We ran r2SCAN+rVV10 on the 121Sb Mössbauer resonance in C10H8Cl2N2O3S2Sb2 (P-1) and found that its average Mössbauer isomer shift (IS) referenced to InSb is -4.72 mm/s.

When HfRb2Ge3O9 (P6_3/m) is calculated with r2SCAN, the conduction-band density-of-states effective mass is 0.45 m₀, the 300 K effective density of conduction-band states NC is 7.5e+18 cm⁻³, the energy offset of the second conduction band from the first is 1.31 eV, the mh* is 6.0 m₀, the m*_DOS,h is 11 m₀ and the effective valence band density of states (300 K) is 9.4e+20 cm⁻³.